Within DD-r²SCANH, Cs2KMoBr6 [Fm-3m] is found to have a calculated energy gap of 5.1 eV. Within DFT (r2SCAN), KTiSe2 [C2/c, No. 15] is found to have a max. atomic spin moment ms of 0.876 μB. MgCd2SSe2 [Imm2] was studied in MACE-MPA-0 (machine-learned potential), where its G_VRH equals 14.67 GPa, its Young's modulus (Voigt–Reuss–Hill average) equals 39.63 GPa, its ν_VRH equals 0.351, its isotropic aggregate VP equals 3.822 km s⁻¹, its vt (polycrystal) equals 1.832 km s⁻¹ and its Debye temperature derived from elastic moduli equals 202.4 K. In2Al5N6As [R3m, No. 160] was studied in TASK, where its reflectance R at λ = 589 nm equals 12.22 %, its index of refraction n for 589 nm light equals 2.025, its k at 589 nm equals 0.277, its index of refraction n for 193 nm light equals 2.503 and its k at 193 nm equals 1.312. Within r²SCAN+rVV10, C14H26PdO6 [P-1, No. 2] is found to have a calculated smallest valence-to-conduction band gap at the same k-point of 2.830 eV. YRu2NiGa4 [R-3m, No. 166] was studied in DFT (r2SCAN), where its density equals 8.234 g/cc, its avg. NN distance rNN equals 2.567 Å, its lattice parameter a equals 4.171 Å, its lattice constant c equals 25.25 Å and its average of the 10 shortest interatomic distances from the Ru site equals 2.655 Å. Within MEAM (force field), Fe5CoNi [Cm] is found to have a lowest q = 0 optical phonon frequency ν_opt (minus sign if imaginary) of 137.5 cm^-1. TiPt2Se3Te3 [P3m1] was studied in PBEsol+DMFT, where its long-time d-shell moment in the paramagnet (maximum over sites) equals 0.232 μB, its maximum instantaneous local moment of a d shell equals 1.522 μB and its quasiparticle mass enhancement 1/Z equals 1.201.